DFT results

Within GGA-PBEsol, rhombohedral Ti14W4B4C17 [R-3m] is found to have a mass per unit volume of 7.28 g cm⁻³, an energy relative to competing phases of 91 meV atom⁻¹ and a DOS at E_F of 0.15 per eV per atom.
The (1 2 1) surface plane of orthorhombic LaRhO3 was studied in r2SCAN meta-GGA, where its specific surface energy equals 1.52 J/m^2.
orthorhombic ThUPt2 [Pmmn] was studied in r2SCAN meta-GGA, where its maximum on-site magnetic moment equals 2.39 μB, its μ_0M equals 0.00 T, its magnitude of the spin polarisation P at the Fermi energy equals 0.00 % and its E(lowest non-FM order) − E(FM) equals -36 meV per magnetic atom.
Within r2SCAN meta-GGA, rhombohedral ScNbC2 [R-3m] is found to have a cell volume per atom of 11.8 Å3/atom.
The (011) surface of La2Ir2O7 [Imma] was studied in r2SCAN meta-GGA, where its specific surface energy equals 1.23 J/m^2.
tetragonal HfTiO4 [I41md] was studied in HSE06 hybrid DFT, where its calculated lowest direct bandgap equals 4.16 eV and its calculated band gap with SOC equals 3.96 eV. As measured, HfTiO4 (orthorhombic, Pbcn) has an optical gap of 3.42 eV (film, annealed, indirect allowed transition, XPS Hf:Ti 0.38:0.62, optical absorption).
orthorhombic NiGeS [Pca21] was studied in r2SCAN meta-GGA, where its ΔH_f equals -0.41 eV per atom.
Within GGA-PBEsol, triclinic BeAl2C2 [P1] is found to have a total magnetic moment per atom of 0.00 μB/atom.
orthorhombic Na3BeZn2P3 [Cmcm] was studied in HSE06 hybrid DFT, where its calculated lowest direct bandgap equals 2.31 eV.
monoclinic MgCd2BeS4 [Pc] was studied in HSE06 hybrid DFT, where its calculated band gap equals 3.36 eV.
Within r2SCAN meta-GGA, tetragonal Ba2Ag6As5 [I4/mmm] is found to have a total magnetic moment per atom of 0.00 μB/atom.
tetragonal Pb2CdS2F2 [P42/nmc] was studied in r2SCAN meta-GGA, where its mass per unit volume equals 7.18 g cm⁻³, its energy relative to competing phases equals 55 meV atom⁻¹ and its atomization energy per atom equals 3.52 eV per atom.
Within r²SCAN+U+rVV10, the (2 0 -1) surface plane of monoclinic CuVMoO6 [C2/m] is found to have an E_vac − E_VBM of 6.18 eV.
Zr10InGa3C6Sb [P3m1] was studied in PBEsol, for its lowest face, where its surface energy γ equals 0.46 J/m^2 and its workfunction ϕ equals 4.60 eV.
tetragonal Hf4ZrN5 [I4/m] was studied in r2SCAN meta-GGA, where its crystal elongation from the Wulff construction equals 1, its Wulff shape flatness equals 1, its ⟨γ⟩_Wulff equals 1.63 J/m^2, its formation energy of a 5 nm nanoparticle equals -1.718 eV per atom and its sphericity of the Wulff shape equals 0.81.
monoclinic GaZr3Sn3NbTe4 [C2] was studied in r2SCAN meta-GGA, where its cell volume per atom equals 23.3 Å3/atom.